Computed values

formula	symmetry	system	measured	theory	result
Cd$_2$SiO$_4$ (cadmium orthosilicate)	R$\bar{3}$, rhombohedral	gap: HSE06, wavelength: 589, thickness: 500	-	r2SCAN with independent particles and HSE06's gap	spread in the absorption edge across light polarizations 0.01 eV; optical absorption coefficient α at 589 nm 0.00 per μm; maximum theoretical power conversion efficiency (PCE) of a solar absorber layer 500 nm thick 0.2 %; ion-clamped dielectric constant within the independent-particle approximation (IPA) 3.12; Abbe number (ν$_d$) 33.3
CuAlSnS4	Imma	gap: HSE06, wavelength: 589, thickness: 500	-	r2SCAN with independent particles and HSE06's gap	spread in the absorption edge across light polarizations 0.12 eV; optical absorption coefficient α at 589 nm 4.08 per μm; maximum theoretical power conversion efficiency (PCE) of a solar absorber layer 500 nm thick 28.1 %; ion-clamped dielectric constant within the independent-particle approximation (IPA) 7.50
γ-In2Se3	P61	-	In2Se3 (phase not stated): electronic permittivity = 9.53	r2SCAN+rVV10 with independent particles and HSE06's gap	spread in the absorption edge across light polarizations 0.12 eV; ion-clamped dielectric constant within the independent-particle approximation (IPA) 6.86; maximum theoretical power conversion efficiency (PCE) of a solar absorber layer 500 nm thick 19.8 %; optical absorption coefficient α at 589 nm 0.98 per μm
stannite Cu$_2$CdSiTe$_4$	I$\bar{4}$2m, tetragonal	gap: own, wavelength: 1550, thickness: 500	-	r2SCAN with independent particles and r2SCANh's gap	spread in the absorption edge across light polarizations 0.01 eV; optical absorption coefficient α at 1550 nm 0.00 per μm; maximum theoretical power conversion efficiency (PCE) of a solar absorber layer 500 nm thick 31.6 %; ion-clamped dielectric constant within the independent-particle approximation (IPA) 9.51
Cu$_2$MgSiSeS$_3$	Cm, monoclinic	-	-	r2SCAN+rVV10 with independent particles and HSE06's gap	spread in the absorption edge across light polarizations 0.30 eV; ion-clamped dielectric constant within the independent-particle approximation (IPA) 6.01; maximum theoretical power conversion efficiency (PCE) of a solar absorber layer 500 nm thick 6.2 %; optical absorption coefficient α at 589 nm 0.00 per μm
Ag$_2$SnSeS$_2$	Cmc2$_1$, orthorhombic	gap: HSE06, wavelength: 589, thickness: 500	-	r2SCAN with independent particles and HSE06's gap	spread in the absorption edge across light polarizations 0.20 eV; optical absorption coefficient α at 589 nm 12.75 per μm; maximum theoretical power conversion efficiency (PCE) of a solar absorber layer 500 nm thick 31.0 %; ion-clamped dielectric constant within the independent-particle approximation (IPA) 7.62
InSe$_3$	P1, triclinic	-	-	r2SCAN with independent particles and HSE06's gap	spread in the absorption edge across light polarizations 0.55 eV; ion-clamped dielectric constant within the independent-particle approximation (IPA) 8.43; maximum theoretical power conversion efficiency (PCE) of a solar absorber layer 500 nm thick 23.7 %; optical absorption coefficient α at 589 nm 4.47 per μm
CaMnSnO4	Pnma	-	-	r2SCAN+U with independent particles and r2SCAN+U's gap	spread in the absorption edge across light polarizations 0.65 eV; ion-clamped dielectric constant within the independent-particle approximation (IPA) 4.27; optical absorption coefficient α at 589 nm 1.96 per μm; maximum theoretical power conversion efficiency (PCE) of a solar absorber layer 50 nm thick 1.3 %
stannite Cu2ZnSiTe4	I-42m	-	-	r2SCAN+rVV10 with independent particles and HSE06's gap	spread in the absorption edge across light polarizations 0.08 eV; ion-clamped dielectric constant within the independent-particle approximation (IPA) 9.97; maximum theoretical power conversion efficiency (PCE) of a solar absorber layer 500 nm thick 26.5 %; optical absorption coefficient α at 589 nm 17.46 per μm
Pb$_2$V$_3$O$_9$	Cc, monoclinic	gap: own, wavelength: 589, thickness: 100	-	r2SCAN+U with independent particles and r2SCAN+U's gap	spread in the absorption edge across light polarizations 0.27 eV; optical absorption coefficient α at 589 nm 0.33 per μm; maximum theoretical power conversion efficiency (PCE) of a solar absorber layer 100 nm thick 5.2 %; ion-clamped dielectric constant within the independent-particle approximation (IPA) 5.71
LuMoO4	C2/c	-	-	r2SCAN with independent particles and HSE06's gap	spread in the absorption edge across light polarizations 0.33 eV; ion-clamped dielectric constant within the independent-particle approximation (IPA) 5.08; maximum theoretical power conversion efficiency (PCE) of a solar absorber layer 500 nm thick 18.0 %; optical absorption coefficient α at 589 nm 1.42 per μm
Ca$_2$Hf$_3$O$_8$	C2/m, monoclinic	gap: HSE06, wavelength: 589, thickness: 500	-	r2SCAN with independent particles and HSE06's gap	spread in the absorption edge across light polarizations 0.04 eV; optical absorption coefficient α at 589 nm 0.00 per μm; maximum theoretical power conversion efficiency (PCE) of a solar absorber layer 500 nm thick 0.0 %; ion-clamped dielectric constant within the independent-particle approximation (IPA) 3.53; Abbe number (ν$_d$) 46.6